aqueous half-reaction [Co(NH3)2(H2O)4]³⁺ + e⁻ ⇌ [Co(NH3)2(H2O)4]²⁺ by ωB97M-V/SMD//B3LYP-D4 with no outer waters and a literature proton hydration energy (remark: this method missed its lab check; the method's mean absolute error on like measurements is 0.49 V) → standard reduction potential vs SHE 2.06 V
an isolated pair of neutral Na and Te atoms, lowest electronic state found, the interaction energy over the bare nuclei's repulsion by scalar-relativistic r2SCAN (remark: not checked against measurements) → screening function (0.25 Å apart) 0.191, screening function (0.3 Å apart) 0.152, screening function (0.35 Å apart) 0.124, screening function (0.45 Å apart) 0.0817, screening function (0.5 Å apart) 0.0669, screening function (0.6 Å apart) 0.0465
(101) surface of α-cristobalite SiO2 with a single-silanol density of 4.9 nm⁻², C atom (in C8H23HfN4; bonded to 3 H and N; C-N 1.45 Å; one of 2 alike) of the adsorbed product of the step O-Hf(NEtMe)3* + Me2NNH2 → O-Hf(NEtMe)2(NHNMe2)* + HNEtMe (earlier: Hf(NEtMe)4 binds at O-H and loses NEtMe as HNEtMe), adsorption density 0.61 nm⁻² by HSE06 ΔSCF on r2SCAN+rVV10 geometries (remark: not checked against measurements; the product may have lower forms) → core-level C 1s binding-energy shift (relative to C bonded to 3 H and N in gaseous Me2NNH2) -0.62 eV
dissociation of adsorbed SiHF3 into adsorbed SiHF2 and F on Ni/Si-terminated NiSi(010) (b < a < c setting) by harmonic transition-state theory on r2SCAN+rVV10//rev-vdW-DF2 (remark: the same calculation in rev-vdW-DF2 missed its lab check on barriers; the saddle has no imaginary mode on a rigid slab) → log10 of the forward rate constant in s⁻¹ (200 °C) 10.3, log10 of the forward rate constant in s⁻¹ (300 °C) 10.6, log10 of the forward rate constant in s⁻¹ (400 °C) 10.8, log10 of the backward rate constant in s⁻¹ (300 °C, per site at unit coverages) 4.8, log10 of the reaction probability per collision from the gas (300 °C) -0.6
Si (Fd-3m), interstitial Fe atom at an intrinsic stacking fault (ISF) on (111), net charge 0 e by r2SCAN → Bader charge of Fe (on the lowest site in the fault) -0.07 e, distance from Fe to its nearest atom (on the lowest site in the fault) 2.196 Å, Bader charge of Fe (far from the fault) 0.23 e, distance from Fe to its nearest atom (far from the fault) 2.39 Å, relaxation volume (far from the fault) 0.3 Å³
amorphous oxide with a metal composition of In:Ga:Zn = 1:1:4, In atom (bonded to 6 O at 2.15 to 2.63 Å), quenched structure 2, no defects by r2SCAN (remark: such values missed their lab check, which had only other elements; a learned potential made the glass) → quadrupole coupling C_Q of ¹¹⁵In 58 MHz, field-gradient asymmetry η 0.16
clean ruthenium (0001) surface, reaction NiCp2 → C10H9Ni* + H* (by C-H scission; NiCp2 = bis(cyclopentadienyl)nickel), slab cell with a surface area of 1.01 nm² by rev-vdW-DF2//r2SCAN+rVV10 (remark: r2SCAN+rVV10 missed its lab check on barriers; crowded by its periodic images; the adsorbed molecule has a nearly broken bond) → activation barrier (from the adsorbed state) 0.22 eV
EtSH adsorbed on hydroxylated monoclinic HfO2(001), with 7.6 bridging OH per nm², coverage 0.95 per nm², intact by ωB97M-V//r2SCAN+rVV10 (remark: not checked against measurements) → adsorption energy (negative if bound) -0.93 eV
Cl-for-S substitution in a suspended 2H Janus WSSe monolayer by dielectric-dependent range-separated hybrid r2SCAN → most stable charge with Fermi level in mid gap 1 e, highest stable charge 1 e, lowest stable charge -1 e
gas-phase dissociative electron attachment e⁻ + Sc(OMe) → Sc + OCH3⁻ by ωB97M-V//ωB97X-D3(BJ) (remark: not checked against measurements) → thermochemical threshold energy at 0 K 2.89 eV
gaseous ScMe3, name: trimethylscandium by ωB97X-D3(BJ) → zero-point energy 2.725 eV
Ge(100)-(2×1), with one H on each dimer atom, ordered monolayer of the alkene C4H8 (Ge-H* + R-CH=CH2 → Ge-CH2CH2R*, R = ethyl), 3.13 molecules per nm², 1 per cell by rev-vdW-DF2 (remark: this kind of calculation missed its lab check; such changes were mostly too negative) → change in work function on coating (the step in the vacuum level, with no band bending) -0.65 eV